compound	space group	case	method	remark	result
α-quartz silica	P3221	As_Si–Ge_Si center, charge state +1	r²SCAN	-	net atomic charge from Bader analysis for one O atom 5.0 Å from the center of the defect -1.63 e
pristine NiAl (110) facet	-	O atom (bonded to C, and to 2 Al of the surface) of intact adsorbed HCHO, areal coverage of 1.08 per square nanometer	r2SCAN on r2SCAN+rVV10 geometries	-	atoms-in-molecules (AIM) charge on O in the ground state -1.43 e; Bader charge of O with the core hole (hole charge included) -0.89 e; extra electrons in the adsorbate's Bader volumes with the core hole relative to the ground state (overestimate of charge transfer) 0.51
pristine (0001) facet of α-phase Al2O3	-	surface O atom (bonded to 5 Al; 2.1 Å below the adsorbate-free surface's top heavy atom; one of 3 alike) beside reacted SiCl4 (split into Cl3Si (on Al and O) and Cl (on Al)), areal coverage of 0.73 per square nanometer	r2SCAN on r2SCAN+rVV10 geometries	other products may be lower	atoms-in-molecules (AIM) charge on O in the ground state -1.70 e; Bader charge of O with the core hole (hole charge included) -0.99 e; spread of the O 1s initial-state shifts across like atoms (highest minus lowest) 0.33 eV
monoclinic hafnium oxide	-	point defect B_i, charge -1, atom: O with 1 B at 1.41 Å and 3 Hf at 2.12 to 2.27 Å, 1.4 Å from the defect	r²SCAN	-	QTAIM atomic charge of O in the ground state -1.51 e; defect-induced change in the Bader charge on oxygen -0.22 e
clean (0001) surface of hexagonal La2O3	-	O atom (in C2H3O2; bonded to C, and to 2 La of the surface; one of 2 alike) of reacted acetic acid (split into C2H3O2 (on La) and H (on O)), areal coverage of 0.83 per square nanometer	r2SCAN on r2SCAN+rVV10 geometries	other products may be lower	atoms-in-molecules (AIM) charge on O in the ground state -1.29 e
pristine MgO (100) facet	-	O atom (bonded to O and 2 Mg of the surface) of adsorbed atomic O, areal coverage of 0.71 per square nanometer	r2SCAN on r2SCAN+rVV10 geometries	-	atoms-in-molecules (AIM) charge on O in the ground state -0.76 e
wurtzite zinc oxide	-	Mg_Zn–H_i center, charge +1, atom: O with 1 H at 0.97 Å, 1 Mg at 2.00 Å and 2 Zn at 2.06 to 2.07 Å, 1.0 Å from the defect	r²SCAN	-	QTAIM atomic charge of O in the ground state -1.33 e; defect-induced change in the Bader charge on oxygen -0.06 e
InGaZnO4	P2/m	F on O's site next to interstitial F, Ga and Zn ordered in rows, charge 0, on the O site with 2 Ga at 1.89 to 1.90 Å and 2 Zn at 1.99 to 2.34 Å	r²SCAN	-	average partial charge from Bader analysis of 2 oxygen atoms 2.9 Å away from the defect center -1.30 e; net atomic charge from Bader analysis for one O atom 3.1 Å from the center of the defect -1.30 e; net atomic charge from Bader analysis for one O atom 3.2 Å from the center of the defect -1.30 e; net atomic charge from Bader analysis for one Zn atom 3.2 Å from the center of the defect 1.38 e; average partial charge from Bader analysis of 2 oxygen atoms 3.3 Å away from the defect center -1.30 e; net atomic charge from Bader analysis for one O atom 3.8 Å from the center of the defect -1.30 e
HfZrO4	Pc	interstitial O, polar orthorhombic phase, Hf and Zr in alternate (001) planes, charge -2, atom: O with 3 Zr at 2.09 to 2.85 Å, 1 Hf at 2.10 Å and 6 O at 2.30 to 2.70 Å, part of the defect	r²SCAN	-	QTAIM atomic charge of O in the ground state -1.26 e
(100) surface of Si0.5Ge0.5 with each dimer capped by OH at silicon and H at germanium, the groups alternating sides along the row	-	surface O atom (bonded to Si, and to Hf of the adsorbate; level with the adsorbate-free surface's top heavy atom) beside the adsorbed product of the step O-H* + Hf(NMe2)4 → O-Hf(NMe2)3* + HNMe2, areal coverage of 0.82 per square nanometer	r2SCAN on r2SCAN+rVV10 geometries	one random arrangement of the alloy; the product may have lower forms	atoms-in-molecules (AIM) charge on O in the ground state -1.50 e; Bader charge of O with the core hole (hole charge included) -0.88 e
H-terminated Si(100)-(2×1) (one H per dimer atom)	-	O atom (in C3CoNO4; bonded to N, and to Si of the surface) of reacted Co(CO)3(NO) (inserted into a surface Si-Si bond), areal coverage of 0.85 per square nanometer	r2SCAN on r2SCAN+rVV10 geometries	other products may be lower; less sure, as electrons probably drifted into a level that the hole pulls down	Bader charge of O with the core hole (hole charge included) -0.64 e; extra electrons in the adsorbate's Bader volumes with the core hole relative to the ground state (overestimate of charge transfer) 0.27
m-zirconia	-	C_O–V_O center, O site (3 × Zr, 2.05–2.16 Å) + O site (4 × Zr, 2.15–2.27 Å), q = 0	r²SCAN	-	net atomic charge from Bader analysis for one O atom 5.0 Å from the center of the defect -1.33 e; net atomic charge from Bader analysis for one Zr atom 5.0 Å from the center of the defect 2.66 e; net atomic charge from Bader analysis for one O atom 5.1 Å from the center of the defect -1.35 e
gaseous pentaethoxoniobium (Nb(OEt)5)	-	O atom (bonded to C and Nb; one of 5 alike), isolated molecule	r2SCAN on r2SCAN+rVV10 geometries	-	atoms-in-molecules (AIM) charge on O in the ground state -1.15 e; Bader charge of O with the core hole (hole charge included) -0.70 e; spread of the O 1s initial-state shifts across like atoms (highest minus lowest) 0.20 eV
m-HfO2(010) between two W(110) contacts (5.6 extra O/nm²)	-	O atom (bonded to 2 Hf at 2.00 to 2.06 Å and 1 W at 2.01 Å; 1.9 Å into the monoclinic HfO2(010) from the electrode's outer plane) in a stack	r²SCAN	one small model of the interface	oxygen net charge from Bader partitioning of the ground-state density -1.29 e; change in the atom's electron count on creating its core hole, for bands within about 1 eV of the Fermi level -0.04
amorphous HfO2 MIM capacitor with Ru(0001) electrodes	-	O atom (bonded to 3 Hf at 2.04 to 2.23 Å; 5.2 Å into the amorphous HfO2 from the electrode's outer plane) in a stack	r²SCAN	one small model of the interface; the stack has a lower, rebuilt form	oxygen net charge from Bader partitioning of the ground-state density -1.34 e; change in the atom's electron count on creating its core hole, for bands within about 1 eV of the Fermi level 0.00